Simulation summary

AlCrTi4N2(11-20) [P-6m2, #187] (4.4 Å film) was studied in PBEsol+DMFT, where its maximum long-time d-shell magnetic moment in the paramagnetic phase equals 2.688 μB and its largest instantaneous d-shell magnetic moment equals 3.285 μB.
PdFe2Nb8Sb4 [C2, #5] was studied in mTASK, where its D(E) averaged from about 0.4 eV below to about 0.4 eV above EF equals 0.628 states/eV per atom.
Within PBEsol, neutral Vac_Ba in NbLaBa2O6 [P2_1/c, #14] (40-atom cell, from the pure elements) is found to have a formation energy E_f of 7.97 eV.
The (100) surface of HfNbTi2O8 [Cmmm] (9.9 Å film) was studied in SevenNet-l3i5 (machine-learned potential), where its E_surf equals 0.79 J/m^2.